Formula & System & Method & Remark & Result \\
\hline
a-InGaZnO4 model prepared by cooling at 3 K/ps & Ga atom (bonded to 6 O; 3.31 Å from the defect) at interstitial H (charge -1; as a hydroxyl; nearest metals Ga at 2.4 Å, Zn at 2.4 Å, In at 2.5 Å, In at 2.8 Å and Ga at 3.3 Å) & r2SCAN meta-GGA & such values missed their lab check; a learned potential made the glass; it may ionize in a larger cell; metals trap two of the electrons, and in HSE06 such forms are almost never as stable as charge +1; includes a lasting rearrangement of the glass & ⁷¹Ga NMR quadrupolar coupling parameter C_Q 9.8 MHz; asymmetry η_Q of the quadrupole coupling tensor 0.29 \\
amorphous In-Ga-Zn oxide (In:Ga:Zn = 3:2:1) & Ga atom (bonded to 5 O; 2.54 Å from the defect) at an O vacancy (charge +2; the missing O was bonded to 1 In, 1 Ga and 2 Zn; nearest metals In at 2.2 Å, Zn at 2.3 Å, Ga at 2.5 Å, Zn at 2.6 Å and In at 3.6 Å) & HSE06 on r2SCAN geometries & such values missed their lab check; a learned potential made the glass; includes a lasting rearrangement of the glass & ⁷¹Ga NMR quadrupolar coupling parameter C_Q -13.1 MHz \\
amorphous In-Ga-Zn oxide (In:Ga:Zn = 1:4:1) & Ga atom (bonded to 5 O; 3.84 Å from the defect) at an O vacancy (charge 0; the missing O was bonded to 1 Ga and 2 Zn; nearest metals Zn at 1.5 Å, Ga at 1.7 Å, Zn at 1.9 Å, Ga at 3.2 Å and In at 3.6 Å) & r2SCAN meta-GGA & such values missed their lab check; a learned potential made the glass; includes a lasting rearrangement of the glass & ⁷¹Ga NMR quadrupolar coupling parameter C_Q -10.7 MHz; asymmetry η_Q of the quadrupole coupling tensor 0.63 \\
amorphous In-Ga oxide (In:Ga = 1:1) & Ga atom (bonded to 4 O; 3.36 Å from the defect) at interstitial H (charge -1; as H on metal; nearest metals In at 1.7 Å, Ga at 2.7 Å, In at 2.8 Å, Ga at 2.8 Å and Ga at 3.4 Å) & LAK on r2SCAN geometries & such values missed their lab check; a learned potential made the glass; usually not the lowest form at this charge & ⁷¹Ga NMR quadrupolar coupling parameter C_Q -18.0 MHz \\